DFT results

- B<sub>2</sub>C<sub>2</sub>Mg (space group P-3m1, trigonal): PBE density 3.113 g/cm³, mean distance to the nearest neighbour 1.791 Å, lattice constant a 2.827 Å, lattice constant c 5.393 Å, mean distance from the B site to its 4 nearest neighbours 1.715 Å
- Fe<sub>3</sub>NiPdPt (space group P4mm, tetragonal): PBEsol (remark: not the ground state) density 11.48 g/cm³, mean distance to the nearest neighbour 2.484 Å, lattice constant a 3.095 Å, lattice constant c 7.964 Å, mean distance from the Pd site to its 14 nearest neighbours 2.757 Å
- C14 Cr<sub>2</sub>Ta: r2SCAN density 11.53 g/cm³, mean distance to the nearest neighbour 2.549 Å, lattice constant a 4.869 Å, lattice constant c 7.993 Å, mean distance from the Ta site to its 16 nearest neighbours 2.889 Å [experiment: density = 11.2 g/cm³ (C14), a = 4.925, c = 8.062 Å (C14)]
- CHf<sub>4</sub>N<sub>2</sub> (space group I4/mmm, tetragonal): r2SCAN density 13.29 g/cm³, mean distance to the nearest neighbour 2.235 Å, lattice constant a 4.522 Å, lattice constant c 9.218 Å, mean distance from the Hf site to its first shell of neighbours 2.265 Å
- CSn (space group Pnnm, orthorhombic): PBEsol density 6.728 g/cm³, mean distance to the nearest neighbour 1.862 Å, lattice constant a 5.858 Å, lattice constant b 6.245 Å, lattice constant c 3.528 Å, mean distance from the Sn site to its 3 nearest neighbours 2.226 Å
- ZnS (space group P63/mmc): PBE density 4.809 g/cm³, mean distance to the nearest neighbour 2.562 Å, lattice constant a 3.625 Å, lattice constant c 5.914 Å, shortest distance from Zn to another atom 2.562 Å [experiment: ZnS (wurtzite, P63mc): density = 4.075 g/cm³]
- HgSeSnTe (space group R3m, rhombohedral): rVV10 density 7.548 g/cm³, mean distance to the nearest neighbour 3.035 Å, lattice constant a 4.359 Å, lattice constant c 21.09 Å, mean distance from the Hg site to its 6 nearest neighbours 3.065 Å
- As<sub>2</sub>Se<sub>5</sub> (space group Fdd2, orthorhombic): PBEsol density 4.403 g/cm³, mean distance to the nearest neighbour 2.373 Å, lattice constant a 10.18 Å, lattice constant b 22.82 Å, lattice constant c 7.073 Å, mean distance from the As site to its 4 nearest neighbours 2.657 Å [experiment: As2Se5 (amorphous, glass): density = 4.53 g/cm³]
- HfSb<sub>2</sub>Zn (space group R3m, rhombohedral): PBE density 6.294 g/cm³, mean distance to the nearest neighbour 2.729 Å, lattice constant a 4.518 Å, lattice constant c 21.82 Å, mean distance from the Hf site to its 4 nearest neighbours 2.819 Å
- CdSnAl4O8 (space group F-43m): PBE density 4.897 g/cm³, mean distance to the nearest neighbour 2.006 Å, lattice constant a 8.588 Å, mean distance from the Sn site to its 4 nearest neighbours 2.198 Å
- B<sub>3</sub>N<sub>4</sub>Sc (space group Pmm2, orthorhombic): PBE+D3(BJ) density 2.607 g/cm³, mean distance to the nearest neighbour 1.500 Å, lattice constant a 2.633 Å, lattice constant b 6.029 Å, lattice constant c 5.354 Å, mean distance from the Sc site to its 3 nearest neighbours 1.903 Å
- HfS<sub>4</sub>Sn (space group P-4m2, tetragonal): PBEsol density 5.658 g/cm³, mean distance to the nearest neighbour 2.497 Å, lattice constant a 4.323 Å, lattice constant c 6.682 Å, mean distance from the Sn site to its 4 nearest neighbours 2.537 Å
- AlIn<sub>4</sub>Sb<sub>5</sub> (space group Cm, monoclinic): PBE density 5.179 g/cm³, mean distance to the nearest neighbour 2.802 Å, lattice constant a 15.35 Å, lattice constant b 4.632 Å, lattice constant c 11.34 Å, β of the conventional cell 119.5 °
- GaSb, biaxially strained by +2% in the (001) plane: PBEsol density 5.456 g/cm³, mean distance to the nearest neighbour 2.666 Å, shortest distance from Sb to its first shell of neighbours 2.666 Å, longest distance from Sb to its first shell of neighbours 2.666 Å, strain normal to the (001) plane -1.832 % [experiment: unstrained GaSb (F-43m): density = 5.619 g/cm³ (single crystal, 293 K)]
- AlN (space group P-6m2, hexagonal): PBEsol density 3.844 g/cm³, mean distance to the nearest neighbour 2.074 Å, lattice constant a 2.820 Å, lattice constant c 2.571 Å, shortest distance from Al to another atom 2.074 Å [experiment: AlN (point group 6mm, P63mc): density = 3.26 g/cm³]
- YAgZnP2 (space group P3m1): PBEsol density 5.767 g/cm³, mean distance to the nearest neighbour 2.541 Å, lattice constant a 4.046 Å, lattice constant c 6.581 Å, mean distance from the Y site to its 12 nearest neighbours 3.101 Å
- GeSn2N4 (space group Pm): PBE density 5.632 g/cm³, mean distance to the nearest neighbour 1.956 Å, lattice constant a 8.575 Å, lattice constant b 3.342 Å, lattice constant c 8.618 Å, β of the conventional cell 119.1 °
- Al<sub>7</sub>InN<sub>8</sub> (space group Cmmm, orthorhombic): r2SCAN density 4.881 g/cm³, mean distance to the nearest neighbour 1.991 Å, lattice constant a 5.855 Å, lattice constant b 16.58 Å, lattice constant c 2.914 Å, mean distance from the Al site to its 6 nearest neighbours 2.052 Å
- Al<sub>2</sub>GeO<sub>7</sub>Si (space group Cm, monoclinic): PBEsol density 3.832 g/cm³, mean distance to the nearest neighbour 1.705 Å, lattice constant a 6.351 Å, lattice constant b 7.839 Å, lattice constant c 4.924 Å, β of the conventional cell 109.5 °
- HfNbCr2Mo4 (space group P4/mmm): r2SCAN density 10.29 g/cm³, mean distance to the nearest neighbour 2.702 Å, lattice constant a 4.423 Å, lattice constant c 6.264 Å, mean distance from the Cr site to its 8 nearest neighbours 2.710 Å
- Bi<sub>2</sub>CoTe<sub>4</sub> (space group R-3m, rhombohedral): rev-vdW-DF2 density 8.070 g/cm³, mean distance to the nearest neighbour 2.888 Å, lattice constant a 4.141 Å, lattice constant c 41.03 Å, mean distance from the Co site to its 6 nearest neighbours 2.692 Å
- β-AlLi (space group Fd-3m, cubic), biaxially strained by -0.75% in the (001) plane: PBEsol density 1.797 g/cm³, mean distance to the nearest neighbour 2.731 Å, shortest distance from Li to its first shell of neighbours 2.731 Å, longest distance from Li to its first shell of neighbours 2.731 Å, strain normal to the (001) plane 0.830 % [experiment: unstrained AlLi (δ, cubic, Fd-3m): density = 1.725 g/cm³]
- Cd<sub>2</sub>Pb<sub>3</sub>Se<sub>2</sub>Te<sub>3</sub> (space group Cm, monoclinic): r2SCAN density 6.260 g/cm³, mean distance to the nearest neighbour 2.822 Å, lattice constant a 13.75 Å, lattice constant b 4.526 Å, lattice constant c 13.33 Å, β of the conventional cell 117.5 °
- CuNi4FeS8 (space group F-43m): PBEsol density 4.991 g/cm³, mean distance to the nearest neighbour 2.182 Å, lattice constant a 9.332 Å, mean distance from the Ni site to its 6 nearest neighbours 2.257 Å
- Ti4Se3Te5 (space group P3m1): rev-vdW-DF2 density 5.828 g/cm³, mean distance to the nearest neighbour 2.678 Å, lattice constant a 3.644 Å, lattice constant c 26.43 Å, mean distance from the Ti site to its 6 nearest neighbours 2.711 Å
- Nb<sub>2</sub>SSe<sub>3</sub> (space group P3m1, trigonal): PBE+D3(BJ) density 6.121 g/cm³, mean distance to the nearest neighbour 2.549 Å, lattice constant a 3.391 Å, lattice constant c 12.39 Å, mean distance from the Nb site to its 6 nearest neighbours 2.561 Å
- 4H-CSi: r2SCAN density 3.222 g/cm³, mean distance to the nearest neighbour 1.884 Å, lattice constant a 3.078 Å, lattice constant c 10.08 Å, shortest distance from Si to another atom 1.883 Å [experiment: density = 3.21 g/cm³ (4-layer polytype, ceramic, sintered, mixed 4H/6H, powder with 0.6 wt% O), a = 3.073, c = 10.115 Å (4H)]
- NbS<sub>2</sub>Se<sub>2</sub>Sn (space group Cm, monoclinic): PBE+D3(BJ) density 5.155 g/cm³, mean distance to the nearest neighbour 2.541 Å, lattice constant a 12.52 Å, lattice constant b 3.548 Å, lattice constant c 6.522 Å, β of the conventional cell 105.3 °
- SnTe<sub>2</sub> (space group Fd-3m, cubic): PBEsol density 6.855 g/cm³, mean distance to the nearest neighbour 2.971 Å, lattice constant a 11.32 Å, mean distance from the Te site to its 3 nearest neighbours 2.971 Å
- GeInS<sub>4</sub>Sb (space group I-4m2, tetragonal): PBE density 4.573 g/cm³, mean distance to the nearest neighbour 2.664 Å, lattice constant a 5.448 Å, lattice constant c 10.71 Å, mean distance from the In site to its 6 nearest neighbours 2.694 Å
- Ca<sub>2</sub>O<sub>6</sub>SnTi (space group P4/mmm, tetragonal): PBEsol density 4.671 g/cm³, mean distance to the nearest neighbour 2.092 Å, lattice constant a 3.940 Å, lattice constant c 7.846 Å, mean distance from the Ca site to its 12 nearest neighbours 2.783 Å
- AlPt<sub>3</sub> (space group Pm-3m, cubic): PBEsol density 17.44 g/cm³, mean distance to the nearest neighbour 2.742 Å, lattice constant a 3.877 Å, mean distance from the Al site to its 12 nearest neighbours 2.742 Å [experiment: a = 3.876 Å (Cu3Au type); AlPt3 (phase not stated): density = 17.453 g/cm³ (X-ray)]